Calculated properties

1. orthorhombic InGaSeS in Ima2: r2SCAN mean distance from S to its 2 nearest neighbours 2.298 Å
2. Si4SOSe6 in Cm, no. 8: HSE06+D3 mean distance from S to its 2 nearest neighbours 2.141 Å, mean distance from O to its 2 nearest neighbours 1.672 Å
3. monoclinic Sr$_2$Ag$_2$ZrSe$_3$S$_2$ in C2/m: HSE06 mean distance from S to its 2 nearest neighbours 2.637 Å, mean distance from Se to its 2 nearest neighbours 2.627 Å
4. W3S7O2 in Cmmm: r2SCAN mean distance from S to its 2 nearest neighbours 2.312 Å